Simulation summary

1. Sc5Si3 (space group P63/mcm), calcium dopant on a scandium site (Ca(Sc)) (8-fold site), 1 in 30: rVV10 (remark: doubtful: it includes the strain energy of another functional's geometry) energy of substitution 1.12 eV
2. zircon-type YVO4, platinum dopant on a vanadium site (Pt(V)), 25% Pt: DFT (r2SCAN) total spin moment m_s of the cell 0.997 Bohr magnetons, largest atomic spin magnetic moment 0.449 Bohr magnetons
3. α-Ga2O3 (space group R-3c), (0001) surface, 6.7 Å film: HSE06@PBE computed direct gap E_g,dir 4.810 eV [experimental value: bulk Ga2O3 (α (corundum), R-3c): smallest direct gap 5.3 eV]
4. KAuI4(001) surface (space group P21/c), 6.8 Å film: HISS computed energy band gap 1.76 eV
5. ordered In0.2Ga0.8P0.4Sb0.6(11-20) surface (space group R3m), 4.2 Å film: MACE-MPA-0 (machine-learned potential) surface energy σ 0.38 J m⁻²
6. ordered In0.5Ga0.5F3(11-20) surface (space group R-3), 5.2 Å film: DFT (r2SCAN) mean nearest-neighbour distance 1.857 Å, film thickness measured between the outermost atomic centers 5.324 Å, minimum atomic pair distance r_min 1.733 Å
7. Ti2NiPtGe2 (space group P-4m2): GW (G0W0 from r2SCAN) computed energy band gap 0.79 eV
8. ordered Hf0.6Zr0.4C(110) surface (space group I4/mmm), 6.9 Å film: hybrid DFT (HSE06) density of states within about 0.2 eV of the Fermi energy 0.102 states/eV per atom
9. Zr2Ir2FeNiAl2 (space group P-4m2): DFT-PBEsol net spin moment 0.03 μB/atom
10. Zr2AgAl2 (space group P4/mbm): HISS computed energy band gap 0.00 eV
11. ordered Mg0.375Zn0.625O (space group R3m), yttrium dopant on a magnesium site (Y(Mg)) (site 3 of 3), 1 in 9: BEEF-vdW (remark: doubtful: it includes the strain energy of another functional's geometry) energy of substitution -0.26 eV
12. Ti3Ni2 (space group P4/mmm): HSEsol density of states within about 0.2 eV of the Fermi energy 0.830 states/eV per atom
13. Ti6CoCu(100) surface (space group I4/mmm), 10.5 Å film: N12 density of states within about 0.2 eV of the Fermi energy 1.313 states/eV per atom
14. Ga2Ge2O7 (space group C2/m): DFT-PBEsol min. optical phonon freq. at Γ (imag. as negative) -26.94 cm-1
15. Ti2MoCo3Si3 (space group Amm2): DFT-PBEsol heat of formation -0.75 eV/atom
16. Ti6In2N (space group P-3m1): DFT-PBEsol (remark: without LO-TO splitting) top zone-centre optical mode 575 cm-1
17. Hf3Zr3CN5 (space group Pmm2), neutral missing hafnium atom (V(Hf)) (site 2 of 3), 24-atom cell: BEEF-vdW density of states within about 0.4 eV of the Fermi energy 0.257 states/eV per atom
18. ZrSiO4 (space group I41/amd), palladium dopant on a silicon site (Pd(Si)), 1 in 6: mBEEF energy of substitution 10.72 eV
19. Fe2CoGa (space group P4/mmm): DFT (r2SCAN) length of lattice vector a 3.599 Å, lattice constant c 3.713 Å
20. Sc2In3 (space group P4/m): r2SCAN+D3(BJ) density of states within about 0.2 eV of the Fermi energy 0.640 states/eV per atom
21. SnAl4O7 (space group Pmn21), phosphorus dopant on an oxygen site (P(O)) (site 4 of 4), 1 in 28: DFT (r2SCAN) energy of substitution 7.41 eV
22. AcHO2(100) surface (space group P21), 4.2 Å film: rMGGAC ionisation energy 4.71 eV
23. TlTe (space group C2/c), indium dopant on a thallium site (In(Tl)), 1 in 16: DFT-PBEsol energy of substitution 0.17 eV
24. SrGeSe3 (space group C2/m): DFT (LDA) computed energy band gap 0.92 eV